Computed values

Formula & Space group & Theory & Electronic permittivity by r2SCAN \\
\hline
Li2PbGeS4 & I-42m & r²SCAN & 6.70 \\
Cu4Ga3AlTe8 & P-4 & r²SCAN & 10.75 \\
Bi5O7I & Ibca & r²SCAN & 5.52 \\
Cu2GaAlSe2S2 & C2 & r²SCAN & 7.32 \\